Computed values

| Compound | Space group | System | Theory | Remark | Result |
|---|---|---|---|---|---|
| γ′-Cu$_{3}$Al | - | - | HSE12 | - | density of states within about 0.4 eV of the Fermi energy 0.230 states/eV per atom |
| reidite (zirconium silicate) | - | C incorporated on the O sublattice, sublattice concentration 1/16 | DFT (r2SCAN) | - | substitution energy E$_{sub}$ 8.60 eV |
| CoTi$_{2}$Ge$_{2}$ | P4/mbm | - | r2SCAN+rVV10 | - | calculated E$_{g}$ 0.00 eV |
| hcp Ru | P63/mmc | As substituting for Ru, 1 in 36 | r2SCAN+SOC | - | density of states within about 0.4 eV of the Fermi energy 0.819 states/eV per atom |
| Ca$_{2}$Ni$_{4}$AlGa$_{3}$ | C222 | - | DFT-LDA | - | density of states within about 0.4 eV of the Fermi energy 0.587 states/eV per atom |
| TaNb$_{5}$Mo$_{6}$ | Immm | - | hybrid DFT (HSE06) | doubtful: it includes the strain energy of another functional's geometry | E$_{form}$ -0.15 eV atom⁻¹ |
| Zr$_{3}$Ti$_{4}$N$_{7}$ | R-3m | - | r2SCAN+rVV10 | - | density of states within about 0.4 eV of the Fermi energy 0.370 states/eV per atom |
| Sc3VRu4 | R-3m | W substituting for V, 1 in 4 | DFT (PBEsol) | - | substitution energy E$_{sub}$ -0.01 eV |
| B$_{4}$Te$_{3}$SeS$_{4}$ | P1 | - | vdW-DF3-opt2 | doubtful: it includes the strain energy of another functional's geometry | mixing enthalpy with respect to P-1 BSeS and P-1 BTeS 3.333 meV atom⁻¹ |
| CuBSSe | I2$_{1}$2$_{1}$2$_{1}$ | - | DFT (r2SCAN) | - | lattice parameter a 5.032 Å; lattice parameter b 5.237 Å; c-axis length 9.355 Å |
| GeAsSe | - | Si incorporated on the As sublattice in a sheet, sublattice concentration 1/12 | SevenNet-0 (machine-learned potential) | - | substitution energy E$_{sub}$ 0.63 eV |
| Sr$_{5}$InGa$_{5}$ | P-6m2 | neutral Sr self-interstitial, 33-atom simulation cell, with respect to the elemental phases | DFT (PBEsol) | - | ΔE$_{f}$ 2.49 eV |
| MoSSe | Pnnm | - | r2SCAN+D3(BJ) | - | E$_{form}$ -0.91 eV atom⁻¹ |
| Ag$_{5}$Cu$_{4}$ | P-3m1 | - | r2SCAN+SOC | - | calculated E$_{g}$ 0.00 eV |
| Ir$_{2}$ZnGa | P4/mmm | (110) face, 10.6 Å slab | hybrid DFT (HSE06) | doubtful | density of states within about 0.2 eV of the Fermi energy 0.299 states/eV per atom |
| Ca$_{2}$Mg$_{3}$Ir | P6$_{3}$/mmc | Zr incorporated on the Ca sublattice, sublattice concentration 1/12 | DFT (PBEsol) | - | substitution energy E$_{sub}$ 0.18 eV |